First-principles data

Al3Ni12Fe8B6 (Fm-3m, cubic) was studied in r²SCAN, where its net magnetic moment μ equals 0.73 Bohr magnetons per atom.
Within r²SCAN, a (11-3)-oriented surface of Y13Gd3O23 (P1, triclinic) (remark: may be polar) is found to have a specific surface energy of 1.06 J/m^2.
HfFe2Se4 (C2/m, monoclinic) was studied in r2SCAN+rVV10, where its density ρ equals 7.21 g/cm^3, its decomposition energy ΔE_d (compound minus competing phases) equals 272 meV atom⁻¹, its cohesive energy (E_coh) equals 4.51 eV/atom and its DOS(E_F) equals 0.30 per eV per atom.
Within r²SCAN, Pd2Te (Pnma, orthorhombic) is found to have a shear modulus of 16 GPa and a Young's modulus E of 47 GPa.
SrYCuFeO5 (P4mm) was studied in r2SCAN+U, where its net magnetic moment μ equals 0.00 Bohr magnetons per atom.
V3P2O8 (Cmce, orthorhombic) was studied in r2SCAN+U, where its largest atomic magnetic moment equals 2.23 Bohr magnetons, its spontaneous magnetization equals 0.00 T and its energy change from FM to the most stable non-FM ordering equals -241 meV per magnetic atom.
ZnMn3 (Cmcm, orthorhombic) was studied in r²SCAN, where its largest atomic magnetic moment equals 3.80 Bohr magnetons, its spontaneous magnetization equals 0.76 T, its unsigned degree of spin polarisation at E_F equals 4 % and its energy change from FM to the most stable non-FM ordering equals -131.5 meV per magnetic atom.
Within r2SCAN+U+rVV10, Ni3NaO6 (C2/m, monoclinic) is found to have a formation energy from the elements of -1.01 eV/atom.
Within r2SCAN+rVV10, RuBiO4 (C2, monoclinic) is found to have an energy lowering from the trial's own spin structure to the most stable one found, whether collinear or non-collinear of 0.0 meV per magnetic atom, a stabilisation energy of non-collinear magnetic order at fixed crystal structure of 0.0 meV per magnetic atom, an E(lowest collinear) − E(noncollinear) of 0.0 meV per magnetic atom, a noncoplanar stabilization energy relative to the most stable coplanar or collinear spin configuration of 0.0 meV per magnetic atom, a ΔE = E(FM) − E(lowest order, noncollinear included) of 107 meV per magnetic atom and a net magnetization μ₀M with unconstrained spin directions of 0.00 T.
Within r²SCAN, CrGe3 (P-3m1, trigonal) is found to have a density ρ of 5.44 g/cm^3, a decomposition energy ΔE_d (compound minus competing phases) of 120 meV atom⁻¹, a cohesive energy (E_coh) of 3.67 eV/atom and a DOS(E_F) of 0.15 per eV per atom.
Within r2SCAN+rVV10, ScGe3As5 (R3m) is found to have a calculated E_g of 0.00 eV.
Zn3O (C2, monoclinic) was studied in r²SCAN, where its cell volume per atom equals 13.2 Å³/atom.